Task: estimate the r2SCAN+rVV10 result for Ni2Te in P-3m1, trigonal.
Answer: resistivity–mean free path product along the worst axis 79.0 ×10⁻¹⁶ Ω m²

Q: What does r2SCAN meta-GGA give for Sc4Pd2Ag in R-3m, rhombohedral?
A: The real permittivity ε′ at 633 nm is -3.7 and the imaginary part of the relative permittivity at 633 nm is 10.

Task: estimate the r2SCAN meta-GGA result for MgZn2As2 in P-3m1, trigonal.
Answer: CBM effective mass 0.19 m0

Task: estimate the r2SCAN meta-GGA result for Sc6Pd5In in Immm.
Answer: CIELAB lightness L* 67, a* value 9, b* (CIELAB color) 13 and C* 16

Q: What does r2SCAN+rVV10 give for CdSb2 in P-3m1?
A: The formation energy from the elements is 0.05 eV per atom.

Q: What does r2SCAN shifted to the HSE06 gap give for Ba2YBiO6 in C2/m, monoclinic?
A: The direct absorption edge (α = 1 μm⁻¹) is 4.23 eV, the calculated absorption edge offset above E_g is 0.49 eV, the direct absorption edge (α = 10 μm⁻¹) is 4.50 eV, the α_direct at λ = 589 nm is 0.00 per μm and the ideal PCE at 0.5 μm absorber thickness (direct transitions only) is 0.0 %.

Task: estimate the r2SCAN meta-GGA result for LaNiAs in I41md, tetragonal.
Answer: optical absorption per unit volume of a small spherical particle in water between 400 and 700 nm 17 μm²/μm³ and optical absorption per unit volume of a small spherical particle in water between 700 and 1350 nm 5.1 μm²/μm³

Q: What does r2SCAN meta-GGA give for CaScPt2Ga4 in Amm2, orthorhombic?
A: The shortest Pt–Ga bond length is 2.58 angstrom, the distance between nearest gallium atoms is 2.59 angstrom, the shortest Ca–Pt bond length is 2.85 angstrom and the shortest Sc–Pt bond length is 2.86 angstrom.

Q: What does r2SCAN meta-GGA give for Nb3Te2 in P21/m, monoclinic?
A: The formation energy from the elements is -0.34 eV per atom.

Task: estimate the r2SCAN+rVV10 result for Zr3Te2 in I4/mmm, tetragonal.
Answer: bulk modulus 53 GPa

Q: What does r2SCAN meta-GGA give for CaCu4S3 in Cmcm, orthorhombic?
A: The m*_h,a is 0.23 m0, the m_h* along c is 1.9 m0 and the hole mass along the b-axis is 3.2 m0.

Task: estimate the r2SCAN meta-GGA result for La2Pd6Si in R-3m.
Answer: formation energy from the elements -0.90 eV per atom